V5Se4S4 (space group C2/m)
functional: HSE06 hybrid DFT
computed band gap: 0.64 eV

Fe3RhPt12 (space group P4/mmm)
functional: r2SCAN meta-GGA
mean Bader basin volume (Fe): 9.5 Å³
mean Bader basin volume (Rh): 13.5 Å³
mean Bader basin volume (Pt): 16.1 Å³

C5H11Cl2O3V (space group P-1)
functional: r2SCAN+rVV10
electron mass (at 3° from [011]): 4.2 m_e
electron mass (at 12° from [01−1]): 44 m_e

K3SrAm2O6 (space group C2/m)
functional: r2SCAN meta-GGA
states at the Fermi level: 0.083 per eV per atom

RuIr2Zn (space group P4/mmm)
functional: r2SCAN meta-GGA
shear modulus: 145 GPa
Young's modulus: 369 GPa
Poisson ratio: 0.28
density: 16.5 g/cm³
hydrostatic bulk modulus: 270 GPa
universal anisotropy index: 0.49

Rh2As (space group Fm-3m)
functional: r2SCAN meta-GGA
bulk modulus: 211 GPa

Cs2US4 (space group I4/mmm)
functional: r2SCAN+rVV10
volume: 33.0 Å³ per atom

C12H22Br2MgN10O6 (space group P-1)
functional: r2SCAN+rVV10
nearest neighbours (Mg–O): 2.06 Å
nearest neighbours (H–Br): 2.23 Å

CuGaTeSe (space group Cc)
functional: r2SCAN+rVV10
shear modulus: 30.1 GPa
Young's modulus: 78.1 GPa
Poisson ratio: 0.30
density: 5.85 g/cm³
hydrostatic bulk modulus: 64.6 GPa
universal anisotropy index: 0.76

C5H9N3O2 (space group P21/c)
functional: r2SCAN+rVV10
hole mass (along a): 22 m_e

Tl3La2BiS6 (space group C2/m)
functional: r2SCAN+rVV10
gap slope with pressure: -52.8 meV/GPa
computed gap slope with log volume: 2.47 eV
hydrostatic bulk modulus: 46.8 GPa

Y2NiSn3 (space group Cm)
functional: r2SCAN meta-GGA
states at the Fermi level per eV per atom of its element (Y 4d): 0.96
states at the Fermi level per eV per atom of its element (Ni 3d): 0.57
states at the Fermi level per eV per atom of its element (Sn 5s): 0.046
states at the Fermi level per eV per atom of its element (Sn 5p): 0.35

La2Pt2Bi (space group P4/mbm)
functional: r2SCAN+rVV10
absorption of a small sphere in water (400 to 700 nm): 15 μm²/μm³
absorption of a small sphere in water (700 to 1350 nm): 6.1 μm²/μm³

KZn2AcF8 (space group I-4)
functional: r2SCAN meta-GGA
electron density of states mass: 0.55 m_e
effective density of conduction states at 300 K: 1e+19 per cm³
distance to the next conduction band: 2.74 eV
hole mass: 34 m_e
hole density of states mass: 17 m_e
effective density of valence states at 300 K: 1.8e+21 per cm³

Ag2Ga2TeS3 (space group C2)
functional: r2SCAN shifted to the HSE06 gap
refractive index at 589 nm (at 16° from a): 2.81
refractive index at 589 nm (along b): 2.92
refractive index at 589 nm (at 44° from c): 2.93

Co3Ni (space group R-3m)
functional: r2SCAN meta-GGA
plasma frequency: 7.18 eV
rms Fermi velocity: 5.15 ×10⁵ m/s
resistivity times mean free path: 6.42 ×10⁻¹⁶ Ω m²
lowest plasma frequency: 6.49 eV
highest plasma frequency: 7.50 eV
resistivity times mean free path along best axis: 5.52 ×10⁻¹⁶ Ω m²

La3Ir2Cu3 (space group Cmcm)
functional: r2SCAN meta-GGA
computed band gap with spin-orbit coupling: 0.00 eV

Y2Sc4Si3O2 (space group I4/mmm)
functional: r2SCAN meta-GGA
field gradient Vzz (Y): -4.51 ×10²¹ V/m²
field gradient's asymmetry (Y): 0.00
field gradient Vzz (Sc): -2.93 ×10²¹ V/m²
field gradient's asymmetry (Sc): 0.22
quadrupole coupling size (Sc): 15.6 MHz
highest NQR line (Sc): 3.32 MHz

Cs3AgSn2Cl9 (space group P-3m1)
functional: r2SCAN+rVV10
daylight through a 10 nm film: 84 %
width of hyperbolic range: 0.21 eV
mean interband ε2 from 800 to 2500 nm: 1.2

Mg4GaAl (space group Amm2)
functional: r2SCAN meta-GGA
states at the Fermi level: 0.35 per eV per atom

Y6Pt13Al4 (space group Im-3m)
functional: r2SCAN meta-GGA
permittivity at 633 nm (ε1): -3.2
permittivity at 633 nm (ε2): 14

Li4PdCrO6 (space group C2)
functional: r2SCAN meta-GGA
formation energy: -1.83 eV per atom

GdBrF2 (space group R-3m)
functional: r2SCAN + SOC
spin magnetisation: 1.13 T

Dy2Co3Si5 (space group Ibam)
functional: r2SCAN meta-GGA
net moment without 4f moments: 0.61 μB per formula unit
magnetisation without 4f moments: 0.049 T
spin polarisation at Fermi level percent without 4f moments: -8